First-principles data

| Crystal | Space group | System | Method | Vacuum work function [eV] |
|---|---|---|---|---|
| ordered CdS0.5Se0.5 (100) | P4/nmm, #129 | d_slab = 6.0 Å | LDA | 5.25 |